an isolated pair of neutral Li and Ni atoms (lowest electronic state found, head-on collision, by centre-of-mass energy) was studied in scalar-relativistic ωB97M-V (remark: not checked against measurements), where its distance of closest approach (at 1000 eV) equals 0.2612 Å and its distance of closest approach (at 3000 eV) equals 0.1533 Å.
Within DLPNO-CCSD(T)/CBS//B3LYP-D4 plus ωB97M-V/SMD solvation, the aqueous cleavage of the Si-F bond of SiF3-F by HO2⁻ (keeping its O-O bond) (associative pathway, 3 additional explicit waters, etchant concentration 1 mol/L) (remark: this method missed its lab check; no saddle was found, so a constrained structure stands in for it) is found to have a Gibbs energy of the first transition state relative to the separated reactants (Si-O forms, 25 °C) of 19.9 kJ/mol.
A surface Ti atom (bonded to 3 O, and to Cl of the adsorbate; 0.6 Å above the adsorbate-free surface's top heavy atom) beside adsorbed atomic Cl on O-terminated TiN(111) (1 ML of O on the sites of the next N layer, with H on one third of the O atoms) (θ = 1.08 nm⁻²) was studied in r2SCAN+rVV10 (remark: an idealized termination; a bond of the surface opens), where its shortest bond length Ti-O equals 1.79 Å, its longest bond length Ti-O equals 1.97 Å and its bond length Ti-Cl (to the adsorbate) equals 2.22 Å.
Within PBEsol ΔSCF on r2SCAN+rVV10 geometries, a Cl atom (in AlCl2; bonded to Al, and to Ir of the surface) of reacted AlMeCl2 (split into AlCl2 (on Ir and O) and CH3 (on O)) on Ir(111)-(2×2)-O (θ = 1/4, fcc sites) (θ = 0.98 nm⁻²) (remark: not checked against measurements; other products may be lower) is found to have a core-level Cl 2p3/2 binding-energy shift (relative to Cl bonded to Al in gaseous AlMeCl2, after adding the adsorbate-free surface's work function) of -1.66 eV.
O migration by the interstitial mechanism in Nb in Im-3m (path: the lowest for long-range travel) was studied in RPBE (remark: an unconfirmed saddle), where its migration barrier equals 0.93 eV.
SnO2 (P42/mnm) doped on the Sn site at an atomic ratio W/(W+Sn) of 6.25% (1.7×10²¹ cm⁻³) (non-SOC calculation, ordered array of neutral impurities, host at its undoped r2SCAN lattice constants) was studied in LAK on r2SCAN geometries (remark: not checked against measurements; dopant states pin the Fermi level, so the carrier count is an estimate), where its mean energy of the minority-spin W d level in the conduction band (above the valence band edge) equals 4.88 eV, its bottom of the minority-spin W d level in the conduction band (above the valence band edge) equals 4.35 eV, its top of the minority-spin W d level in the conduction band (above the valence band edge) equals 5.55 eV, its filling of the minority-spin W d level in the conduction band equals 0.0 % and its share on W of the minority-spin W d level in the conduction band equals 60 %.
Within DFT (LDA), polar o-ZrO2 with 3.12% of the cations replaced by Mg and 1.56% of the O sites left vacant as compensation ((001) thin film, in-plane biaxial strain 0%, one Zr31MgO63 quasirandom supercell, homogeneous ferroelectric switching with the path passing through the tetragonal polymorph) (remark: the same calculation in r2SCAN+rVV10 missed its lab check; real films switch at far lower fields) is found to have an intrinsic coercive field from the path's steepest slope (forward) of 8.2 MV/cm and an intrinsic coercive field from the path's steepest slope (backward) of 6.8 MV/cm.
Within HISS, C on O's site in alpha-quartz SiO2 in P3221 (net spin 0 μB at charge +2 and 1 μB at charge +1) (remark: one charge is never the lowest (negative U); this method missed its lab check) is found to have a transition level above valence band (+2/+1) of 2.83 eV and a transition level below conduction band (+2/+1) of 6.15 eV.
Within DFT-r2SCAN, O_i in a melt-quenched a-InGaZnO4 model, dT/dt = -3 K/ps during the quench (charge -2, as an oxide ion, with O bonded to Ga at 1.81 Å, Ga at 1.86 Å, In at 2.12 Å) (remark: a learned potential made the glass) is found to have a highest harmonic wavenumber of the defect's atoms, with the host held of 710 cm-1 and a Bader charge of that O of -1.31 e.
The reaction C4H12NSi* + H2 → C4H13NSi + H* at a full inhibitor layer of bis(dimethylamino)dimethylsilane (bound by SiMe2(NMe2)2 → SiC4H12N* + C2H6N*; 1.3 per nm²) on W (110), bare (surface cell area 1.48 nm²) was studied in r2SCAN+rVV10 (remark: the saddle covers only an earlier part of the step; the saddle may be that of another motion), where its lower bound on the transition state's imaginary frequency equals 180 cm-1 and its zero-point correction to the transition-state energy (relative to the separated reactants) equals 0.10 eV.
Within RPBE//r2SCAN+rVV10, the reaction La* + F* + Hacac(g) → La(acac)* + HF(g) at a top La atom (originally bonded to 9 F) on (0001)-oriented LaF3 surface (1.33 nm² supercell) (remark: not checked against measurements) is found to have a reaction energy of the ligand's uptake of 0.73 eV.
gaseous ZrCl⁻ (triplet, anion of: zirconium monochloride) was studied in r2SCAN-D4//ωB97X-D3(BJ) (remark: the singlet is spin-contaminated, so the true gap is probably about twice this), where its electronic energy of the singlet relative to the triplet equals 0.22 eV.
Within HSE06 on r2SCAN geometries, an O atom (bonded to 2 In and 1 Ga; 3.70 Å from the defect) at an O vacancy holding one H (charge +1; as H on metal; the missing O was bonded to 2 In and 2 Zn; nearest metals In at 2.0 Å, Zn at 2.2 Å, In at 2.3 Å, Zn at 2.6 Å and In at 3.4 Å) in amorphous InGaZnO_x (In/Ga/Zn molar ratio 4/2/3) (remark: such values missed their lab check; a learned potential made the glass) is found to have a quadrupole coupling C_Q of ¹⁷O of -4.00 MHz.
Within PBEsol + Boltzmann transport with a constant relaxation time, SrPd3O4 in Pm-3n (DFT-r2SCAN optimised crystal structure) (remark: the same calculation in r2SCAN missed its lab check on Hall coefficients for a constant mean free path; it has a gap, or nearly one, in some functional, so may be no metal) is found to have an ordinary weak-field Hall coefficient at 295 K (negative if electron-like) of 20.4 ×10⁻¹⁰ m³/C.
The etch reaction CoO(s) + 2 Hacac(g) → Co(acac)2(g) + H2O(g) of bulk crystalline CoO in Fm-3m was studied in HSE06-D3(BJ)//r2SCAN+rVV10 (remark: only r2SCAN+rVV10 has a lab check's verdict; another spin state is close in energy), where its overall reaction energy per atom removed equals 0.12 eV.
Within r2SCAN+rVV10//rev-vdW-DF2, Ru(CH2CHCH2)(ads) → Ru(CH2CHCH)(ads) + H(ads) on the Ru(0001) surface (remark: this method puts whole depositions too far uphill) is found to have a reaction energy (each species adsorbed separately) of -0.36 eV.